Calculated properties

r²SCAN run on HfZrTi2N4 in Cmmm, +1.5% biaxial strain in the (001) plane finished: density of electronic states g(E) within roughly 0.2 eV on either side of the Fermi level = 0.437 states/eV per atom, elastic strain energy = 8.169 meV per atom, avg. in-plane stress (+ = tension) = 8.101 GPa